DFT results

Formula; Functional; Relative energy of the ZrBeSi-type form by the RPA [meV per atom]; Absolute RPA energy difference from the ZrBeSi-type form [meV per atom]
half-Heusler ZrIrAs; the RPA on a second structure type (on r2SCAN's orbitals); 231; 231